First-principles data

Task: estimate the r2SCAN+U+rVV10 result for LaMnO₄Sr in Cmmm, no. 65 (remark: the magnetic order is undecided).
Answer: magnetic moment 0.6 μB/atom